* the reaction Al(CH3CH(CH2)CH3)Cl* → AlCl* + CH3CH(CH2)CH3* on Al-terminated D023-ZrAl3(110): harmonic transition-state theory on rev-vdW-DF2 (remark: this method missed its lab check on barriers) log10 of the forward rate constant in s⁻¹ (200 °C) 6.3, log10 of the forward rate constant in s⁻¹ (300 °C) 7.3, log10 of the forward rate constant in s⁻¹ (400 °C) 8.1, log10 of the backward rate constant in s⁻¹ (300 °C, per site at unit coverages) 10.5
* an extra Rh atom in amorphous SiBCN with 8% H, Fermi level at mid-gap: HSE06 on r²SCAN geometries (remark: not checked against measurements; the glass is a bond-switching model; no lower charge was tried; the guest binds to a flaw of the glass in some cells; charge or spin leaves the guest in some cells) most stable charge state 1 e
* Be-substituted BAs (F-43m, B-site dopant fraction 6.25%, dopant concentration 2.3×10²¹ cm⁻³), periodic array of neutral dopants, at the undoped r2SCAN lattice, no spin-orbit coupling: HSE06 on r²SCAN geometries (remark: not checked against measurements) band velocity relative to the undoped band's (corrected for the array's band folding, at the Fermi surface) 1, spectral weight kept by the unfolded band (at the Fermi surface) 84 %, share of the band on Be (at the Fermi surface) 5.3 %, share of the band on the replaced atom before doping (at the Fermi surface) 2.8 %
* CoSi₂ (space group Fm-3m), Bᵢ diffusion, at rest B takes a site of Co and pushes that atom out, under 1 bar each of B2H6 and H2, as if the solution stayed dilute and no compound formed: PBEsol + harmonic transition-state theory on rescaled r²SCAN geometries and vibrations (remark: not checked against measurements; the lowest interstitial has a host atom off its site, which may take a high barrier to reach; in the undisturbed crystal it would dissolve less, bind to vacancies much more strongly and perhaps move faster; reaching this path from the most stable site may cost more; beyond the dilute limit, so only a formal value) log10 of the permeability in atoms/(m s) (100 °C) -11.7, log10 of the permeability in atoms/(m s) (400 °C) 6.2, log10 of the permeability in atoms/(m s) (800 °C) 14.6
* gas-phase reaction [ZnMeI]2 → 2 ZnMeI: PBE0-D3(BJ) (remark: not checked against measurements) reaction entropy at 298 K and 1 bar 128 J/(mol K)
* hexagonal La₂O₃, Coᵢ diffusion, path: the lowest for long-range travel within one plane, charge +1: DFT (PBEsol) (remark: not checked against measurements) migration barrier 0.95 eV, migration volume (positive if pressure raises the barrier) 13.3 Å³
* N₂H₄* → NH₂NH* + H* on Cp-precovered Mo(321) (2.4 Cp/nm²), 1.67 nm² cell: rev-vdW-DF2 (remark: the layer has a lower arrangement that the search missed) N-H distance in the transition state (breaking bond) 1.34 Å, magnitude of the transition state's imaginary frequency (rigid slab) 1201 cm-1, net Bader charge on the adsorbate in the transition state -0.40 e, zero-point correction to the forward barrier -0.18 eV
* amorphous 1:1:4 indium-gallium-zinc oxide, O atom (bonded to 1 Ga and 2 Zn; 3.23 Å from the defect) at an O vacancy holding one H (charge -1; as H on metal; the missing O was bonded to 1 Ga and 2 Zn; nearest metals Zn at 1.4 Å, Ga at 1.8 Å, Zn at 2.0 Å, Zn at 3.4 Å and In at 3.6 Å): DFT (r2SCAN) (remark: such values missed their lab check; a learned potential made the glass; it may ionize in a larger cell; metals trap two of the electrons, and in HSE06 such forms are almost never as stable as charge +1) quadrupole coupling C_Q of ¹⁷O 5.51 MHz, field-gradient asymmetry η 0.58
* O vacancy decorated with 2 H atoms in the interfacial region of orthorhombic HfO₂(100) on amorphous SiO₂, 0.3 Å into the orthorhombic HfO2 from interface 1: DFT (r2SCAN) (remark: one site in one model; includes a wider rearrangement of the stack; the passivant doesn't stay bonded at the defect; its depth differs with its charge; not checked against measurements) binding energy (positive if bound) relative to 2 free H atoms (Fermi level at the VBM of orthorhombic HfO2) 9.34 eV
* TiC (space group Fm-3m), interstitial Na: optB86b-vdW on r²SCAN geometries (remark: not checked against measurements; it pushes an atom of C off its site) solution energy (against bulk Na) 7.28 eV
* all-amorphous Al₂O₃-on-InGaZn₄O₇ stack, Zn atom (bonded to 3 O at 1.97 to 2.07 Å and 1 N at 2.00 Å; bonded to the added N; 3.1 Å into the amorphous InGaZn4O7 from the interface) at an O vacancy with added N (charge +4; spin moment 1 μB; 1.7 Å into the amorphous InGaZn4O7 from the interface) in a stack: HSE06 ΔSCF (remark: atoms' shifts narrowly missed their lab check; one small model of the interface; the mean of any spin-split line; includes a wider rearrangement of the stack; atoms move off their sites) core-level Zn 2p binding-energy shift (relative to the mean line inside the amorphous InGaZn4O7 without the defect) 1.29 eV
* ordered Ga₀.₇₅Al₀.₂₅P (space group P-43m), H atom occupying a P lattice site (H(P)), an ordered alloy: hybrid DFT (HSE06) highest stable charge 2 e, lowest stable charge -2 e
* α-cristobalite SiO₂(101) with 4.9 single silanols per nm², after adding 2.5 HCl per nm², one impact of a neutral 25 eV Ar atom, incident along the normal, on a line that passes 1.64 Å from O 0.3 Å below the top and 1.97 Å from H at the top, slab at 0 K, at the moment of the greatest force on the projectile: DFT (r2SCAN) (remark: not checked against measurements; one trajectory, not a mean) potential energy (relative to the slab at rest and the projectile far away) 13.55 eV
* diamond cubic Si (space group Fd-3m), Sb–N complex (Sb(Si)–Nᵢ), in its lowest form at each charge: hybrid DFT (HSE06) change in formation energy at a hydrostatic volume change of -1.5% (charge +2, Fermi level at the valence band top) 174 meV, change in formation energy at a hydrostatic volume change of +1.5% (charge +2, Fermi level at the valence band top) -168 meV, change in formation energy at -2% biaxial strain in the (001) plane in the most favourable orientation (charge +2, Fermi level at the valence band top) 132 meV, change in formation energy at +2% biaxial strain in the (001) plane in the most favourable orientation (charge +2, Fermi level at the valence band top) -126 meV, change in formation energy at -1% strain under uniaxial stress along [110] in the most favourable orientation (charge +2, Fermi level at the valence band top) 63 meV, change in formation energy at +1% strain under uniaxial stress along [110] in the most favourable orientation (charge +2, Fermi level at the valence band top) -39 meV
* Cu (space group Fm-3m), solute Sb on the (111) surface, unreconstructed, with the B step (close-packed, with a triangular microfacet), on the vicinal (332) surface with terraces 11.7 Å wide, one Sb per 7.6 Å of step: RPBE on rescaled PBEsol geometries (remark: the same calculation in r2SCAN+rVV10 missed its lab check; sensitive to the k-mesh) binding energy to the step (from its best terrace site to its best step site, positive if it gathers at steps) 0.38 eV, change in the step energy per length (on moving the Sb from the terrace to the step) -49 meV/Å, log10 of the ratio of its best step site's occupancy to its best terrace site's (dilute Boltzmann estimate at 25 °C) 6.4, log10 of the ratio of its best step site's occupancy to its best terrace site's (dilute Boltzmann estimate at 200 °C) 4.0, log10 of the ratio of its best step site's occupancy to its best terrace site's (dilute Boltzmann estimate at 400 °C) 2.8
* Ru (space group P6₃/mmc), ordered alloy with Sc substituting for 1 of 16 Ru atoms, neutral Ru15Sc cell of symmetry P-6m2, in tension along [0001], other stresses relaxed: DFT (r2SCAN) (remark: run without spin, though a magnetic state lies lower at the highest stress) transverse strain (along [2-1-10], at 15% tensile strain) -2.8 %, transverse strain (along [2-1-10], at 17.5% tensile strain) -3.2 %
* palladium interstitial in amorphous InGaZnO₄, charge +2, mean over cells: DFT (r2SCAN) (remark: not checked against measurements; a learned potential made the glass; a saddle is unconfirmed; a lower path may be missing) barrier to migrate 10 Å from its lowest site 2.95 eV
* single aluminum vacancy near the interface of fully strained Al₀.₅Ga₀.₅N on (0001)-oriented GaN, 4.1 Å into the Al0.5Ga0.5N from interface 1, the Ga face, (0001), of GaN against Al0.5Ga0.5N, at a site bonded to 4 N: TASK (remark: one site in one model; a broken-symmetry spin state; the same calculation in HSE06 missed its lab check) effective correlation energy U (charge 0) 0.84 eV
* a-InGaO (In:Ga = 1:1), O atom (bonded to 1 In and 3 Ga; 2.95 Å from the defect) at an O vacancy holding two H (charge +2; as one H on metal and a hydroxyl; the missing O was bonded to 3 Ga; nearest metals Ga at 1.9 Å, Ga at 2.0 Å, Ga at 2.4 Å, In at 3.3 Å and Ga at 3.3 Å): HSE06 on r²SCAN geometries (remark: such values missed their lab check; a learned potential made the glass) quadrupole coupling C_Q of ¹⁷O -3.40 MHz
* the reaction Hf(NH3)F4* → Hf(NH2)(HF)F3* on Hf/N-terminated HfN(100): rev-vdW-DF2 N-H distance in the transition state (breaking bond) 3.06 Å, F-H distance in the transition state (forming bond) 0.94 Å, magnitude of the transition state's imaginary frequency (rigid slab) 163 cm-1, net Bader charge on the adsorbate in the transition state -0.66 e, zero-point correction to the forward barrier -0.10 eV
* adsorbate-free InP(110), reaction H2O(g) → OH* + H* (dissociative adsorption; OH goes to the In atom and H to the P atom) at two top atoms that face each other across a trough (bare In and bare P), 1.47 nm² cell: r²SCAN+rVV10 change in the cell's outward dipole (at the transition state, from the surface before the step) 0.15 e Å, change in the cell's outward dipole (with the products adsorbed, from the surface before the step) 0.09 e Å
* the product complex of the gas-phase abstraction Ni(tmeda)Cl2 + O → Ni(CH3N(CH2)CH2CH2N(CH3)CH3)Cl2 + OH, triplet; tmeda: tetramethylethylenediamine: PBE0-D3(BJ)//ωB97X-D3(BJ) (remark: not checked against measurements; spin-contaminated) enthalpy at 298 K relative to the separated reactants -150.4 kJ/mol
* WO₂(OH)–OWO₂OH + H2O (aqueous W–O cleavage, WO₃ cluster model), 4 further explicit waters, in pure water, hydrolysis: r²SCAN-D4/SMD//B3LYP-D4 (remark: this method missed its lab check; the metal has fewer neighbors than in many solids, so may react far more easily than its film; the metal may hold too few waters; ωB97M-V's barriers on metals are below measured ones; forms with a further bridge, which can be much lower, were left out) Gibbs energy barrier at 25 °C (largest rise from the reactants or any minimum reached first) 46.2 kJ/mol, log10 of the Eyring rate per bond in s⁻¹ (25 °C, in pure water) 4.7
* gas-phase dissociative ionization e⁻ + GeMe(OMe)2 → GeMe(OMe) + OCH3⁺ (rearranged) + 2 e⁻: CCSD(T)//ωB97X-D3(BJ) (remark: not checked against measurements) thermochemical threshold energy at 0 K 9.34 eV
* the reactant complex of the gas-phase abstraction Nb(N(CH3)2)5 + CH3 → Nb(CH3NCH2)(N(CH3)2)4 + CH4, doublet: PBE0-D3(BJ)//ωB97X-D3(BJ) (remark: not checked against measurements) enthalpy at 298 K relative to the separated reactants -4.3 kJ/mol
* Al (space group Fm-3m), Ca diffusion via vacancies, on Al's site, paired with a vacancy of Al: RPBE on r²SCAN geometries (remark: the same calculation in r2SCAN missed its lab check on differences between solutes) activation energy of diffusion with equilibrium vacancies 0.88 eV, activation energy of diffusion at a fixed vacancy concentration 0.34 eV
* glassy Na₂Si₂O₅, one H2 molecule, at one cell's bottleneck, in a ring of 3 Na, 3 Si and 6 O atoms, centred 0.63 Å from the nearest atom of the undisturbed glass, closest contact H to O 1.94 Å, at the transition state: r²SCAN+rVV10 (remark: a learned potential made the glass; bonds of the glass change; the top is approximate, as no saddle converged) Bader charge of the molecule -0.02 e, bond length in the molecule 0.751 Å, largest displacement of an atom of the glass 1.89 Å, strain energy of the glass 0.65 eV
* Rh(CH₂CHCH₂)(CO)₂* dissociation to Rh(CH₂CHCH)(CO)₂* + H* on CO/Rh(211) with 7.5 CO species/nm², 1.07 nm² cell: rev-vdW-DF2 (remark: the barrier may be too high, as the path starts above the reactants' lowest state; the layer rearranges into a higher form than its reference, and a lower one may exist) C-H distance in the transition state (breaking bond) 1.62 Å, magnitude of the transition state's imaginary frequency (rigid slab) 736 cm-1, net Bader charge on the adsorbate in the transition state 0.02 e, zero-point correction to the forward barrier -0.14 eV
* layered hexagonal (held flat) AlN with Ga on 4.17% of the cation sites and Gd on 4.17% of the cation sites, stress-free, one quasi-random Al44Ga2Gd2N48 cell: DFT (PBEsol) (remark: not checked against measurements) lattice constant a 3.335 Å, lattice constant c 4.220 Å
* HfF₄(s) (space group C2/c), etch reaction HfF4(s) + 2 iPrOH(g) → HfF2(OiPr)2(g) + 2 HF(g): rev-vdW-DF2//r²SCAN+rVV10 (remark: only r2SCAN+rVV10 has a lab check's verdict) overall reaction energy per atom removed 2.67 eV
* aqueous Zn–S cleavage intermediate of Zn(OH)(H₂O)₂-SH (cluster model for ZnS) with HCl as the attacking reagent, 3 further explicit waters, etchant at 1 mol/L, its parts already together, a path on which the metal first binds the new group; at this point: with the bond whole and a new group other than water on the metal: B3LYP-D4/C-PCM Zn-S distance (bond to the leaving group) 2.306 Å, Zn-Cl distance (new bond) 2.278 Å, angle between the new bond and the bond to the leaving group 124 degrees
* B absorbed interstitially just under the Al-terminated NiAl(100) surface, 1.5 B atoms/nm², most stable site 2.15 to 4.3 Å deep: rev-vdW-DF2 (remark: run without spin, though it may be magnetic) largest displacement of a host atom 0.51 Å, strain energy of the host lattice 1.72 eV